crystal & system & theory & remark & result \\
\hline
bare Cu(111) & Co(CO)3(NO) adsorbed on a full inhibitor layer of aniline (bound by aniline → C6H6N* + ½ H2; 5.4 per nm²), 1.48 nm² cell, gas at 10 Pa & transition-state theory on optB88-vdW//r2SCAN+rVV10 & not checked against measurements; with estimated vibrations & common logarithm of the fraction of sites occupied by the intact molecule at equilibrium at 250 °C, disregarding reactions -9.9 \\
bare (0001) face of ruthenium & reaction Ru(tmm)(CO)3 → Ru(tmm)(CO)2* + CO* (Ru(tmm)(CO)3 = tricarbonyl(trimethylenemethane)ruthenium) at a full inhibitor layer of butyltrihydroxysilane (bound by Si(nBu)(OH)3 → SiC4H11O3* + ½ H2; 5.1 per nm²), less one molecule per cell,, 1.57 nm² surface unit cell & rev-vdW-DF2//r2SCAN+rVV10 & not checked against measurements; the reference layer relaxed to a lower form & E(adsorbed products) − E(separated reactants) 0.73 eV \\
amorphous HfO₂ surface bearing 6.7 OH groups per nm² & reaction O-H* + Mo(cht)(CO)3 → O-Mo(CO)3(cht·H)* (Mo(cht)(CO)3 = tricarbonyl(cycloheptatriene)molybdenum), 1.19 nm² surface unit cell & r2SCAN+rVV10 & not checked against measurements; one patch of a glass that a learned potential made & adsorbed-product state energy with respect to the isolated reactants (with annealing of the surface) -0.64 eV \\
SiOCH model surface of methylated a-SiO₂ (2.8 Si-CH₃/nm², 1.4 OH/nm²) & reaction O-H* + CCTBA → O-Co2(CO)6(C6H10·H)* (CCTBA = dicobalt hexacarbonyl tert-butylacetylene), 1.45 nm² surface unit cell & optB88-vdW//r2SCAN+rVV10 & not checked against measurements; one patch of a glass that a learned potential made; the slab may have a lower form & E(adsorbed products) − E(separated reactants) -0.06 eV \\
bare (110) face of tungsten & HfCl4 adsorbed on a full inhibitor layer of CF3C2H4SH (bound by CF3C2H4SH → C3H4SF3* + ½ H2; 6.1 per nm²), 1.48 nm² surface unit cell & transition-state theory on optB88-vdW//r2SCAN+rVV10 & not checked against measurements; with estimated vibrations & log10[k_des,mol (s⁻¹)] at 150 °C 12.6 \\
wurtzite-type CoO(0001) surface with a bridging OH coverage of 5.7 nm⁻² (model of the native oxide of Co) & reaction Ru(tmm)(CO)3 → Ru(tmm)(CO)2* + CO (Ru(tmm)(CO)3 = tricarbonyl(trimethylenemethane)ruthenium) at a full inhibitor layer of butanethiol (bound by BuSH + OH* → C4H9S* + H2O; 5.7 per nm²), less one molecule per cell,, 1.40 nm² surface unit cell, gas-phase pressure of 10 Pa & transition-state theory on r2SCAN+rVV10 & not checked against measurements; a higher saddle may lie on the way; other bonds change too; with estimated vibrations & log10 of the site-normalised net rate (s⁻¹) at 150 °C, parallel reactions not considered -33.0; log10 of the site-normalised net rate (s⁻¹) at 250 °C, parallel reactions not considered -26.8; log10 of the site-normalised net rate (s⁻¹) at 350 °C, parallel reactions not considered -22.6 \\
amorphous WO3 with 4.1 OH per nm² (a model of tungsten's native oxide), carrying the product of O-H* + Mo(MeCp)(CO)2(NO) → O-Mo(CO)2(NO)* + MeCpH & reaction Mo(CO)2(NO)* + H2 → MoH(CO)2(NO)* + H* (with that H on an atom that held the fragment), 1.46 nm² surface unit cell, gas-phase pressure of 10 Pa & transition-state theory on r2SCAN+rVV10 & not checked against measurements; a lower path may exist; includes a rearrangement of the surface; one patch of a glass that a learned potential made; the path was followed in a higher electronic state; the precursor's own reaction is doubtful; the product can fall back, so it assumes a further step that takes 1 s; with estimated vibrations & log10 of the site-normalised net rate (s⁻¹) at 150 °C, parallel reactions not considered -20.5; log10 of the site-normalised net rate (s⁻¹) at 250 °C, parallel reactions not considered -18.3; log10 of the site-normalised net rate (s⁻¹) at 350 °C, parallel reactions not considered -16.8; log10 of the site-normalised net rate (s⁻¹) at 450 °C, parallel reactions not considered -15.7 \\
F-terminated amorphous Al₂O₃ (7.2 F nm⁻²) & reaction Hf(NEtMe)4 → Hf(NEtMe)3* + NEtMe* (Hf(NEtMe)4 = tetrakis(ethylmethylamido)hafnium), 2.22 nm² surface unit cell & r2SCAN+rVV10 & not checked against measurements; one patch of a glass that a learned potential made; the slab has a lower form & adsorbed-product state energy with respect to the isolated reactants (with annealing of the surface) -4.00 eV \\
pristine (110) surface of NiAl & reaction MoO2Cl2 → MoO2Cl* + Cl* at a full inhibitor layer of butanethiol (bound by BuSH → C4H9S* + ½ H2; 6.5 per nm²), 0.92 nm² surface unit cell, gas-phase pressure of 10 Pa & transition-state theory on rev-vdW-DF2//r2SCAN+rVV10 & not checked against measurements; a product has no bond to the surface, and might desorb; an inhibitor lifts off the surface, over an unknown barrier; from a constrained structure, not a true saddle; includes a rearrangement of the surface; the inhibitors move aside, over an unknown barrier; the top may be a constrained point on the way into the layer; with estimated vibrations & log10 of the backward rate constant (s⁻¹) at 400 °C 1.5 \\
pristine (100) surface of TiN & reaction Mo(CO)6 → Mo(CO)5* + CO* at a full inhibitor layer of butanethiol (bound by BuSH → C4H9S* + ½ H2; 5.6 per nm²), 1.78 nm² surface unit cell & r2SCAN+rVV10 & not checked against measurements; from a constrained structure, not a true saddle; the reference layer relaxed to a lower form & transition-state level, with the zero of energy at the separated reactants 4.76 eV; transition-state destabilization by the inhibitor (positive if raised), inhibited minus uninhibited surface at their respective best sites 5.85 eV \\
(OH + H)/Si(100)-(2×1) (1 OH and 1 H per dimer, all OH on the same side of the row) & MoCl5 adsorbed on a full inhibitor layer of (dimethylamino)trimethylsilane (bound by SiMe3(NMe2) + H* → SiC3H9* + C2H7N; 3.4 per nm²), less one molecule per cell,, 1.18 nm² surface unit cell & transition-state theory on r2SCAN+rVV10 & not checked against measurements; an electron may have moved between the precursor and the surface; with estimated vibrations & Arrhenius desorption activation energy of the intact molecule at 400 °C 1.01 eV; lg(A/s⁻¹) for desorption of the undissociated molecule, T = 400 °C 16.4; log10[k_des,mol (s⁻¹)] at 250 °C 6.6; log10[k_des,mol (s⁻¹)] at 400 °C 8.8; log10[k_des,mol (s⁻¹)] at 550 °C 10.1 \\
amorphous Si₃N₄ with 4.3×10¹⁴ cm⁻² NH₂ and 4.3×10¹⁴ cm⁻² NH & reaction N-H* + Cu(hfac)2 → N-Cu(hfac)* + Hhfac (Cu(hfac)2 = bis(hexafluoroacetylacetonato)copper), 2.33 nm² surface unit cell & optB88-vdW//r2SCAN+rVV10 & not checked against measurements; its edge-sharing tetrahedra may be unusually reactive; one patch of a glass that a learned potential made; the slab has a lower form & E(adsorbed products) − E(separated reactants) -0.93 eV; reaction energy from the separated reactants to the separated products 0.09 eV; by-product desorption energy 1.02 eV \\
bare (110) face of molybdenum & H2 adsorbed on a full inhibitor layer of trimethoxy(propyl)silane (bound by Si(nPr)(OMe)3 → SiC5H13O2* + CH2O* + ½ H2; 2.0 per nm²), 1.54 nm² surface unit cell & transition-state theory on rev-vdW-DF2//r2SCAN+rVV10 & r2SCAN+rVV10 missed its lab check on layers' densities and losses & log10[k_des,mol (s⁻¹)] at 150 °C 11.8; log10[k_des,mol (s⁻¹)] at 250 °C 11.7; log10[k_des,mol (s⁻¹)] at 350 °C 11.6; log10[k_des,mol (s⁻¹)] at 450 °C 11.5 \\
unpassivated (010)-oriented NiSi (Pnma axes, with b the smallest lattice constant) & reaction Mo(CO)6 → MoC5O5* + CO*, 1.13 nm² surface unit cell & optB88-vdW//r2SCAN+rVV10 & not checked against measurements; the slab has a lower form & E(adsorbed products) − E(separated reactants) -1.77 eV \\